Calculated properties

* francium aluminum telluride (FrAlTe2) (C2/c): r²SCAN+rVV10 convex hull distance ΔE_hull 0.0 meV atom⁻¹, density ρ 5.10 g/cc, E_form (SOC) -0.968 eV per atom
* BaSrAuGa (Amm2): r2SCAN mean atoms-in-molecules (AIM) charge on Ba 1.10 e, mean atoms-in-molecules (AIM) charge on Sr 1.31 e, mean atoms-in-molecules (AIM) charge on Au -1.55 e, mean atoms-in-molecules (AIM) charge on Ga -0.85 e
* CaSiP2 (I-42d): r2SCAN calculated energy band gap 1.64 eV
* Eu-Ni-In compound EuNi5In (R-3m): r2SCAN N_5d(EF) of Eu in states/(eV·Eu atom) 0.28, N_4f(EF) of Eu in states/(eV·Eu atom) 2.04, N_3d(EF) of Ni in states/(eV·Ni atom) 0.81, N_5s(EF) of In in states/(eV·In atom) 0.079, N_5p(EF) of In in states/(eV·In atom) 0.33
* lanthanum yttrium telluride (LaY6Te8) (Fm-3m): r²SCAN+rVV10 density of states at the Fermi level 0.38 per eV per atom
* potassium thallium fluoride (K2TlF3) (C2/m): r2SCAN E_f -2.56 eV per atom
* C20H18I4N4O2 (P-1): r²SCAN+rVV10 second-order elastic constant C11 130 GPa, second-order elastic constant C12 4.7 GPa, second-order elastic constant C13 12.1 GPa, second-order elastic constant C22 12.1 GPa, second-order elastic constant C23 10.2 GPa, second-order elastic constant C33 26.1 GPa
* Pd14AuZn (Amm2): r2SCAN cell volume per atom 15.0 A^3/atom
* lanthanum nickel silver antimonide (La2Ni3AgSb4) (P-4m2): r2SCAN E_f -0.68 eV per atom
* Sr2P4O12·6H2O (P-1): r2SCAN mean Bader basin volume V_Bader of Sr 16.9 Å³, mean Bader basin volume V_Bader of H 1.9 Å³, mean Bader basin volume V_Bader of P 3.0 Å³, mean Bader basin volume V_Bader of O 17.0 Å³
* Ca-Pt-In-Sn compound Ca3PtIn3Sn2 (P-62m): r2SCAN interband contribution to ε2 at 0.5 eV 8.6, interband contribution to ε2 at 0.75 eV 16, interband contribution to ε2 at 1 eV 21, interband contribution to ε2 at 1.25 eV 32, interband contribution to ε2 at 1.5 eV 34, interband contribution to ε2 at 2 eV 26
* copper aluminum titanium sulfide (CuAlTiS4) (Imma): r2SCAN worst-axis resistivity scaling figure of merit ρ0 × λ 936 ×10⁻¹⁶ Ω m²
* francium potassium iodide (FrKI2) (R-3m): r²SCAN+rVV10 mh (∥ ab) 2.7 m₀, mh* along c 2.5 m₀
* ScSeS (P21): r2SCAN spectral reflectance R(λ) at 450 nm 36 %, spectral reflectance R(λ) at 550 nm 29 %, spectral reflectance R(λ) at 633 nm 23 %, spectral reflectance R(λ) at 650 nm 23 %
* PbAs2Se4 (R-3m): r²SCAN+rVV10 mh (∥ ab) 0.54 m₀, mh* along c 0.80 m₀
* vanadium gallium silicide (V5GaSi2) (I4/mcm): r2SCAN mean atoms-in-molecules (AIM) charge on V 0.73 e, mean atoms-in-molecules (AIM) charge on Ga -0.90 e, mean atoms-in-molecules (AIM) charge on Si -1.37 e